{"formula": "BGaMn", "sg": "Cmmm", "xc": "r2SCAN meta-GGA", "percent change of axes for 1 percent of volume (a)": 0.25, "percent change of axes for 1 percent of volume (b)": 0.33, "percent change of axes for 1 percent of volume (c)": 0.42}
{"formula": "chalcopyrite lithium indium telluride", "xc": "r2SCAN+rVV10", "percent change of axes for 1 percent of volume (a)": 0.40, "percent change of axes for 1 percent of volume (c)": 0.20}
{"formula": "SnGeTe2", "sg": "R-3m", "xc": "r2SCAN+rVV10", "percent change of axes for 1 percent of volume (a)": 0.34, "percent change of axes for 1 percent of volume (c)": 0.32}
{"formula": "Ba2CuO4", "sg": "I4/mmm", "xc": "r2SCAN meta-GGA", "percent change of axes for 1 percent of volume (a)": 0.31, "percent change of axes for 1 percent of volume (c)": 0.38}
{"formula": "chalcopyrite BeP2Sn", "xc": "r2SCAN meta-GGA", "percent change of axes for 1 percent of volume (a)": 0.33, "percent change of axes for 1 percent of volume (c)": 0.33}
{"formula": "Ba2CuO7Si2", "sg": "P-421m", "xc": "r2SCAN meta-GGA", "percent change of axes for 1 percent of volume (a)": 0.25, "percent change of axes for 1 percent of volume (c)": 0.50}
{"formula": "Ag3S8TeY3", "sg": "R-3m", "xc": "r2SCAN meta-GGA", "percent change of axes for 1 percent of volume (a)": 0.21, "percent change of axes for 1 percent of volume (c)": 0.59}
{"formula": "AlAs2In", "sg": "R3m", "xc": "r2SCAN+rVV10", "percent change of axes for 1 percent of volume (a)": 0.34, "percent change of axes for 1 percent of volume (c)": 0.32}
{"formula": "BiInS3", "sg": "P21/m", "xc": "r2SCAN+rVV10", "percent change of axes for 1 percent of volume (a)": 0.38, "percent change of axes for 1 percent of volume (b)": 0.18, "percent change of axes for 1 percent of volume (c)": 0.41}
{"formula": "Ba3N4O9Si6", "sg": "P3", "xc": "r2SCAN meta-GGA", "percent change of axes for 1 percent of volume (a)": 0.23, "percent change of axes for 1 percent of volume (c)": 0.53}
{"formula": "andalusite-type Al2GeO5", "xc": "r2SCAN meta-GGA", "percent change of axes for 1 percent of volume (a)": 0.43, "percent change of axes for 1 percent of volume (b)": 0.35, "percent change of axes for 1 percent of volume (c)": 0.22}
{"formula": "B6Ba7O18Pt", "sg": "R-3", "xc": "r2SCAN meta-GGA", "percent change of axes for 1 percent of volume (a)": 0.45, "percent change of axes for 1 percent of volume (c)": 0.10}